Computed values

| crystal | symmetry | theory | remark | volume [Å³ per atom] |
|---|---|---|---|---|
| GaIn3N2Sb2 | Pm | MACE-MPA-0 (machine-learned potential) | doubtful: it relaxed to a cell whose proportions differ from the given one's by over 8% | 23.8 |
| orthorhombic MoTlO4 | #65 | r2SCAN | - | 12.9 |